Calculations on an O atom (bonded to 2 In and 1 Zn at 1.97 to 2.13 Å) in amorphous In-Ga-Zn-O (In:Ga:Zn = 5:1:3) (defect-free, melt-quenched sample 3) with HSE06 on r²SCAN geometries (remark: such values missed their lab check; a learned potential made the glass) yield a ¹⁷O quadrupolar coupling constant C_Q of 3.19 MHz.
Calculations on the reaction Ru(acac)2(CO)2(g) + 2 SiH4(g) → Ru(s) + 2 SiH3OC(CH3)(CHC(CH3)(O))(g) + 1/4 Hacac(g) + 3/4 CO2(g) (Hacac: acetylacetone (enol), acac: acetylacetonate) with ωB97M-V with measured sublimation enthalpies (remark: this method missed its lab check) yield a 298 K reaction enthalpy of -1.75 eV.